DFT (PBE) run on rhombohedral magnesium tin nitride (space group R3m), neutral vacancy on the nitrogen sublattice (V_N) (next to 3 Mg and 1 Sn), 28-atom simulation cell, with respect to the elemental phases (remark: doubtful: it includes the strain energy of another functional's geometry) finished: defect formation energy = 0.67 eV
PET-OMat-S (machine-learned potential) run on HfTi3Si4 (space group Pm), neutral Si vacancy (site 3 of 4), 32-atom cell, from the pure elements finished: defect formation energy = 2.45 eV
DFT (PBE) run on rhombohedral Co3PdSi4 (space group R3), neutral antisite cobalt on the palladium sublattice (Co_Pd), 32-atom simulation cell, with respect to the elemental phases (remark: doubtful: it includes the strain energy of another functional's geometry) finished: defect formation energy = -1.30 eV
PET-OMat-S (machine-learned potential) run on cubic nickel (space group Fm-3m), neutral interstitial nickel (Ni_i), 27-atom simulation cell, with respect to the elemental phases finished: defect formation energy = 5.66 eV
PET-OMat-S+D3(BJ) (machine-learned potential) run on orthorhombic aluminum antimonide (space group Cmc21), neutral antisite aluminum on the antimony sublattice (Al_Sb), in-plane strain: -1% biaxial, plane: (10-10), cell size: 32 atoms, μ_Sb at the Sb-rich limit finished: defect formation energy = 2.46 eV
PBE+D3(BJ) run on W2S3Se (space group Pmm2), neutral S-on-Se antisite, 24-atom cell, from the pure elements finished: defect formation energy = -0.62 eV
DFT (PBEsol) run on rhombohedral TeSO6 (space group R-3), neutral antisite sulfur on the tellurium sublattice (S_Te), 32-atom simulation cell, with respect to the elemental phases (remark: doubtful) finished: defect formation energy = 0.39 eV
r2SCAN meta-GGA run on θ-Al2O3 (space group C2/m), neutral O interstitial, 30-atom cell, O-rich finished: defect formation energy = 2.37 eV
MACE-MPA-0 (machine-learned potential) run on rhombohedral magnesium germanium nitride (space group R3m), neutral interstitial germanium (Ge_i), 28-atom simulation cell, with respect to the elemental phases finished: defect formation energy = 3.72 eV
DFT-LDA run on trigonal platinum ditelluride (space group P-3m1), neutral interstitial tellurium (Te_i), 27-site supercell, μ_Pt at the Pt-rich limit (remark: doubtful: it includes the strain energy of another functional's geometry) finished: defect formation energy = 3.04 eV
DFT (PBEsol) run on hafnium diselenide, neutral vacancy on the hafnium sublattice (V_Hf) in a sheet, 36-site supercell, μ_Hf at the Hf-rich limit (remark: doubtful) finished: defect formation energy = 7.26 eV
DFT (PBE) run on trigonal ScInAl2N4 (space group P3m1), neutral antisite indium on the scandium sublattice (In_Sc), 32-atom simulation cell, with respect to the elemental phases (remark: doubtful: it includes the strain energy of another functional's geometry) finished: defect formation energy = 4.09 eV
r2SCAN meta-GGA run on Ge3Si5 (space group P3m1), neutral Ge interstitial, 32-atom cell, Si-rich (remark: doubtful: it includes the strain energy of another functional's geometry) finished: defect formation energy = 3.35 eV
DFT (PBE) run on orthorhombic Ca3SiO (space group Imma), neutral vacancy on the silicon sublattice (V_Si), 30-atom simulation cell, with respect to the elemental phases (remark: doubtful: it includes the strain energy of another functional's geometry) finished: defect formation energy = 3.35 eV
rev-vdW-DF2 run on hexagonal MoTaS4 (space group P-6m2), neutral vacancy on the molybdenum sublattice (V_Mo), 24-atom simulation cell, with respect to the elemental phases finished: defect formation energy = 6.63 eV
DFT (PBEsol) run on tetragonal LaMg4Si3 (space group P4/mmm), neutral vacancy on the silicon sublattice (V_Si) (9-fold site), 32-atom simulation cell, with respect to the elemental phases finished: defect formation energy = 1.57 eV
SevenNet-0 (machine-learned potential) run on monoclinic La3LuO6 (space group Cm), neutral vacancy on the oxygen sublattice (V_O) (site 5 of 6), 30-atom simulation cell, with respect to the elemental phases finished: defect formation energy = 6.27 eV
PET-OMat-S (machine-learned potential) run on monoclinic TiNbMoSi6 (space group P2), neutral vacancy on the niobium sublattice (V_Nb), 36-atom simulation cell, with respect to the elemental phases finished: defect formation energy = 3.81 eV
PET-OMat-S (machine-learned potential) run on orthorhombic K4Li2AsP (space group Amm2), neutral vacancy on the potassium sublattice (V_K) (site 2 of 2), biaxially strained by -3% in the (001) plane (ordered-cell indices), supercell of 32 atoms, chemical potentials of the pure elements finished: defect formation energy = 0.73 eV
DFT (PBE) run on 4H-silicon carbide (space group P63mc), neutral antisite carbon on the silicon sublattice (C_Si) (site 2 of 2), 32-site supercell, μ_C at the C-rich limit finished: defect formation energy = 3.27 eV
r2SCAN+rVV10 run on rhombohedral SbNiO3 (space group R3), neutral vacancy on the antimony sublattice (V_Sb) (site 2 of 2), 40-atom simulation cell, with respect to the elemental phases (remark: doubtful: it includes the strain energy of another functional's geometry) finished: defect formation energy = 1.93 eV
r2SCAN meta-GGA run on Hf3ZrO8 (space group Amm2), neutral O vacancy (site 1 of 6), 24-atom cell, from the pure elements finished: defect formation energy = 6.54 eV
r2SCAN meta-GGA run on rhombohedral ScIn3AlN5 (space group R3m), neutral vacancy on the nitrogen sublattice (V_N) (site 1 of 5), 30-atom simulation cell, with respect to the elemental phases finished: defect formation energy = 4.71 eV
MACE-MPA-0 (machine-learned potential) run on β-K2CO3 (space group C2/c), neutral O vacancy (site 2 of 2), 36-atom cell, from the pure elements finished: defect formation energy = 5.10 eV
DFT (PBE) run on InGaAs2 (space group Pm), neutral Ga vacancy (site 4 of 4), 32-atom cell, from the pure elements (remark: doubtful: it includes the strain energy of another functional's geometry) finished: defect formation energy = 2.55 eV
PBE+D3(BJ) run on triclinic Sb4Se3Te3 (space group P-1), neutral vacancy on the antimony sublattice (V_Sb) (next to 2 Se and 4 Te), 30-atom simulation cell, with respect to the elemental phases finished: defect formation energy = 1.48 eV
MACE-MPA-0+D3(BJ) (machine-learned potential) run on orthorhombic WMo3S8 (space group Pmm2), neutral antisite tungsten on the molybdenum sublattice (W_Mo) (site 3 of 3), 24-atom simulation cell, with respect to the elemental phases finished: defect formation energy = 0.11 eV
rev-vdW-DF2 run on hexagonal Nb3CN2 (space group P-6m2), neutral vacancy on the nitrogen sublattice (V_N), 24-atom simulation cell, with respect to the elemental phases (remark: doubtful: it includes the strain energy of another functional's geometry) finished: defect formation energy = 4.18 eV
DFT (PBEsol) run on GeBi2Te4, neutral Ge-on-Bi antisite (site 1 of 2) in a sheet, 28-atom cell, from the pure elements finished: defect formation energy = 0.35 eV
DFT (PBE) run on GeSi5N8 (space group Pm), neutral N vacancy (site 1 of 8), 28-atom cell, from the pure elements (remark: doubtful) finished: defect formation energy = 4.14 eV
DFT (PBEsol) run on monoclinic InGa2Al3N6 (space group Cm), neutral vacancy on the aluminum sublattice (V_Al) (site 1 of 3), 36-atom simulation cell, with respect to the elemental phases finished: defect formation energy = 9.46 eV
DFT (PBE) run on monoclinic tantalum pentoxide (space group C2/m), neutral vacancy on the oxygen sublattice (V_O) (site 3 of 3), 28-site supercell, μ_O at the O-rich limit finished: defect formation energy = 5.42 eV